First-principles data

We ran HSE on monoclinic ordered Cd0.4Hg0.6Te0.1S0.3Se0.6 [Pm, #6] and found that its calculated band gap is 0.3 eV.

We ran GGA-PBEsol on Ba6SSe3Te2 [C2/m] (-2.4% biaxial strain in the (100) plane) and found that its calculated band gap is 1.4 eV.